crystal  system  theory  result
gas-phase reaction WCl5 + SiH3NHSiH3 → W(N(SiH3)2)Cl4 + HCl  second reactant: a molecular model of an imide bridge; surface modeled: silicon nitride  ωB97X-D3(BJ)  W-N distance (new bond in the first product) 1.85 Å; W-N Mayer bond order (new bond in the first product) 1.31; Hirshfeld charge on the W in the first product 0.56 e; H-Cl distance (new bond in the second product) 1.28 Å; H-Cl Mayer bond order (new bond in the second product) 0.99
the gas-phase reaction WCl5 + Si(NH2)4 → W(NH2)Cl4 + SiCl(NH2)3  second reactant: a molecular model of an amino group; surface modeled: silicon nitride  ωB97X-D3(BJ)  W-N distance (new bond in the first product) 1.89 Å; W-N Mayer bond order (new bond in the first product) 1.41; Hirshfeld charge on the W in the first product 0.55 e; Si-Cl distance (new bond in the second product) 2.07 Å; Si-Cl Mayer bond order (new bond in the second product) 1.10; Hirshfeld charge on the Si in the second product 0.44 e